When a defect pair of fluorine replacing oxygen and carbon replacing aluminum in alpha-aluminum oxide [R-3c] (charge +2, atom: O with 1 C at 1.31 Å and 1 Al at 2.03 Å, 1.3 Å from the defect) is calculated with r²SCAN ΔSCF (remark: such values missed their lab check), the core-level O 1s binding-energy shift (relative to the perfect crystal) is 3.23 eV, the initial-state part of the O 1s shift (relative to the perfect crystal) is 3.33 eV and the final-state (screening) part of the O 1s shift (relative to the perfect crystal) is -0.10 eV.
We ran r²SCAN ΔSCF on a hydroxyl's O at interstitial H (charge -1; with two electrons trapped on metals) in amorphous In-Ga-Zn oxide (In:Ga:Zn = 3:1:2) (remark: a learned potential made the glass; without the cell's charged background, about 0.2 eV higher per unit of positive charge; most sites may ionize in a larger cell; some sites aren't minima in HSE06; some sites include a lasting rearrangement of the glass; most sites are probably less stable than at charge +1) and found that its core-level O 1s binding-energy shift (relative to its element's mean in the defect-free film, mean over 20 sites) is 1.30 eV, its core-level O 1s binding-energy shift (relative to its element's mean in the defect-free film, lowest of 20 sites) is 0.42 eV, its core-level O 1s binding-energy shift (relative to its element's mean in the defect-free film, highest of 20 sites) is 2.40 eV, its core-level O 1s binding-energy shift (relative to its element's mean in the defect-free film, mean over the 6 sites where it's bonded to 2 In and 1 Zn) is 1.52 eV and its core-level O 1s binding-energy shift (relative to its element's mean in the defect-free film, mean over the 3 sites where it's bonded to 1 In and 1 Ga) is 1.43 eV.
We ran PBEsol ΔSCF on HSE06 geometries on an O atom (bonded to 3 Al at 1.78 to 1.81 Å; 5.2 Å into the amorphous Al2SiO5 from the interface at the N face (000-1) of GaN) in a stack of GaN(0001) with an overlayer of Al2SiO5 (remark: atoms' shifts narrowly missed their lab check; one small model of the interface) and found that its core-level O 1s binding-energy shift (relative to the mean line inside the amorphous Al2SiO5) is -0.07 eV, its initial-state part of the O 1s shift (relative to the mean line inside the amorphous Al2SiO5) is -0.08 eV and its final-state (screening) part of the O 1s shift (relative to the mean line inside the amorphous Al2SiO5) is 0.01 eV.
We ran RPBE ΔSCF on r²SCAN+rVV10 geometries on an O atom (bonded to C, and to Si of the surface) of intact adsorbed CF3COOH on uncovered (111) face of CoSi2 with a terminal silicon–cobalt–silicon trilayer (θ = 0.91 nm⁻²) (remark: not checked against measurements; at best metastable, as a reacted form is lower) and found that its core-level O 1s binding-energy shift (relative to O bonded to C in gaseous CF3COOH, after adding the adsorbate-free surface's work function) is -2.41 eV.
We ran r²SCAN ΔSCF on HSE06 geometries on an O atom (bonded to 2 Si at 1.61 to 1.62 Å with an angle of 120°; 2.4 Å into the amorphous SiO2 from the Si/SiO2 interface at the channel's upper face) in a stack of HfO2/SiO2/Si(110) (remark: atoms' shifts narrowly missed their lab check; one small model of the interface) and found that its core-level O 1s binding-energy shift (relative to the mean line inside the amorphous SiO2 on the channel's upper face) is 0.10 eV.
We ran r²SCAN ΔSCF on an O atom (neighbours Ga at 1.92 Å (which has 4 O), Zn at 1.98 Å (5 O), In at 2.23 Å (5 O), In at 2.35 Å (5 O); 2.49 Å from the defect) at interstitial H (charge -1; as H on metal; nearest metals In at 1.9 Å, Ga at 2.0 Å, Zn at 2.6 Å, Ga at 3.1 Å and Zn at 3.4 Å) in amorphous-phase InGaZnO4 (remark: not checked against measurements; a learned potential made the glass; usually not the lowest form at this charge; without the cell's charged background, about 0.2 eV higher per unit of positive charge) and found that its core-level O 1s binding-energy shift (relative to its element's mean in the defect-free film) is -0.45 eV.
We ran r²SCAN ΔSCF on a hydrogen interstitial in orthorhombic Si2N2O (disilicon dinitride oxide) [Cmc2_1] (charge -1, atom: O with 2 Si at 1.61 to 1.66 Å, 2.2 Å from the defect) (remark: such values missed their lab check) and found that its core-level O 1s binding-energy shift (relative to the perfect crystal) is -1.49 eV, its initial-state part of the O 1s shift (relative to the perfect crystal) is -1.37 eV and its final-state (screening) part of the O 1s shift (relative to the perfect crystal) is -0.12 eV.
When an O atom (in CHO2; bonded to C) of reacted HCOOH (split into CHO2 (on Si) and H (on Si)) on clean Si(100)-p(2×2) surface with asymmetric dimers (θ = 0.85 nm⁻²) is calculated with r²SCAN ΔSCF on r²SCAN+rVV10 geometries (remark: not checked against measurements; other products may be lower; less sure, as electrons probably drifted into a level that the hole pulls down), the core-level O 1s binding-energy shift (relative to O bonded to C in gaseous HCOOH) is -1.99 eV and the final-state (screening) part of the O 1s shift (relative to O bonded to C in gaseous HCOOH) is -2.41 eV.